First-principles data

1. inward migration of O at the Si-terminated h-MoSi2(10-11) surface, weakest-bound of 4 O adatoms per supercell (5.6 atoms/nm²), from its preferred subsurface site in the top 2.15 Å to its preferred site 2.15 to 4.3 Å below the surface, others still adsorbed: RPBE on rescaled rev-vdW-DF2 geometries (remark: not checked against measurements; not the effective barrier, as the route passes a lower minimum that would trap the atom) energy of the saddle point relative to the starting site, without zero-point energy 1.55 eV
2. outward migration of atomic chlorine at the silicon-terminated (111) surface of NiSi2, 2.0 Cl atoms/nm², from the most stable subsurface site within 2.58 Å of the surface to the most stable surface site: rev-vdW-DF2 (remark: not checked against measurements; a host atom moved far off its site; metastable, as a structure with a displaced host atom lies over 1 eV lower; a lower route may have been missed; the saddle leads to a state with a displaced host atom; not the effective barrier, as the route passes a lower minimum that would trap the atom) energy of the saddle point relative to the starting site, without zero-point energy 0.01 eV